- Y2Fe3Al(10-10) slab (space group #194), 8.9-Å-thick slab: r2SCAN work function 2.91 eV
- EuHg(1 1 0) slab (space group #221), 8.1-Å-thick slab: PBEsol work function 2.99 eV
- BaPdAgZn(11-20) slab (space group #160), 9.0-Å-thick slab: r2SCAN work function 3.13 eV
- AuPb3(1 0 1) slab (space group #121), 8.0-Å-thick slab: MS-B86bl work function 3.61 eV